Simulation summary

GGA-PBEsol run on trigonal BaBiAsO6 (P312) finished: calculated direct gap Eg,dir = 1.796 eV
HSE run on InAl3SbAs3 (P3m1), -1.5% biaxial strain in the (10-10) plane finished: calculated direct gap Eg,dir = 1.115 eV, strain energy Es = 4.966 meV per atom, mean in-plane normal stress in the tension-positive convention = -2.083 GPa
GGA-PBEsol run on trigonal Pb5ZnS6 (P-3m1), on the lattice of Pb5CdS6 finished: calculated direct gap Eg,dir = 0.276 eV
LDA run on trigonal Ba2MgS3 (P-3m1) finished: calculated direct gap Eg,dir = 2.151 eV
HSE run on zinc-blende cadmium sulfide (F-43m), +1.5% uniaxial strain along [111] finished: calculated direct gap Eg,dir = 2.081 eV [experiment: unstrained CdS (β, zincblende, F-43m): band gap = 2.5 eV]
HSE run on monoclinic barium carbonate finished: calculated direct gap Eg,dir = 6.449 eV
LDA (VWN) run on BaAu2Te2 (I4/mmm) (remark: doubtful: the gap is so narrow that the bands may be crossed or inverted) finished: calculated direct gap Eg,dir = 0.175 eV
LDA run on TeS2 (R-3m) finished: calculated direct gap Eg,dir = 0.273 eV